According to r2SCAN+rVV10 with HSE06 band edges, cubic YSe(100) on a tetragonal InGaSb₂(001) [zincblende (100)] substrate (remark: this method failed a lab check: a barrier's change between two metals on one substrate) has an n-type SBH of -0.250 eV and a p-type SBH of 0.363 eV.
At the a dielectric-dependent hybrid with spin–orbit coupling level, Ba0.5Ca0.5ZrO3/Ba0.5Sr0.5Zr0.75Sn0.25O3 on La0.5Bi0.5In0.5Y0.5O3(001) (remark: this method failed a lab check: barrier for electrons) shows a conduction band offset of Ba₀.₅Sr₀.₅Zr₀.₇₅Sn₀.₂₅O₃ with respect to Ba₀.₅Ca₀.₅ZrO₃ of 0.261 eV.
According to r2SCAN+rVV10, Cmc21 MoP2(010) on I4/mmm Ca4Sb2O(001) (remark: this method failed a lab check: work of separation) has a separation work of 0.833 J m⁻².
At the r2SCAN+rVV10 level, orthorhombic Ba₃P₄(010)/monoclinic La₂SiO₅(10-1) shows a separation work of 0.745 J m⁻², a shortest distance across the interface of 2.50 Å and an interfacial dipole of -0.207 eV.
At the r2SCAN+rVV10 level, monolayer GaTe on Re(10-10) (remark: the sheet didn't stay whole) shows a rigid work of separation of 1.93 J m⁻², an interface distance d of 2.28 Å, a contact work function of 4.87 eV and a vacuum level shift on adding the 2D layer of -0.416 eV.
According to r2SCAN+rVV10 with HSE06 band edges, hexagonal Mg(10-10) on a cubic Dy₂O₃(110) substrate (remark: this method failed a lab check: a barrier's change between two metals on one substrate; 4f levels left out) has an n-type SBH of 1.05 eV and a p-type SBH of 4.44 eV.
According to r2SCAN+rVV10, cubic Cr(111)/hexagonal MoS₂(0001) (remark: this method failed a lab check: work of separation) has a separation work of 1.38 J m⁻².
According to r2SCAN+rVV10 with HSE06 band edges, the monolayer MoS₂/Pd(100) interface (remark: this method failed a lab check: a barrier's change between two contacts, against spectra) has an n-type SBH of 0.952 eV and a p-type SBH of 1.13 eV.
According to r2SCAN+rVV10, orthorhombic V₂B₃(010)/W(110) [Im-3m] has a separation work of 5.15 J m⁻², a shortest distance across the interface of 2.47 Å and a contact potential across the interface of -0.988 eV.
At the r2SCAN+rVV10 level, cubic LiF(100)/tetragonal ZrO₂(001), lattice match 2 shows a separation work of 0.550 J m⁻², a shortest distance across the interface of 1.93 Å and an interfacial dipole of -1.10 eV.
At the r2SCAN+rVV10 with HSE06 band edges level, TiN(001) on BeO(11−20) (wurtzite structure) shows an n-type SBH of 3.76 eV.
At the r2SCAN+rVV10 level, P21/m NbSe3(001) on Fd-3m Gd2Ti2O7(110) (remark: this method failed a lab check: work of separation) shows a separation work of 0.742 J m⁻².
According to r2SCAN+rVV10, Ia-3 Dy2O3(110) on P-4m2 InGaAs2(100) [zincblende (110)], fit 2 has a separation work of 0.708 J m⁻², a shortest distance across the interface of 2.17 Å and an interfacial dipole of -1.67 eV.
According to r2SCAN+rVV10, P41212 SiO2(101) on C2/m As2Te3(100) has a separation work of 0.804 J m⁻², a shortest distance across the interface of 1.85 Å and an interfacial dipole of 1.21 eV.
According to HSE06 with r2SCAN's spin-orbit shift, monolayer CdCl₂ stacked on monolayer SbI₃ has a calculated band gap of SbI₃ of 2.42 eV and a calculated band gap of CdCl₂ of 5.39 eV.
According to r2SCAN+rVV10 with HSE06 band edges, polar orthorhombic hafnia-structured ZrO₂(210) with an Ir(111) overlayer has an n-type SBH of 2.85 eV.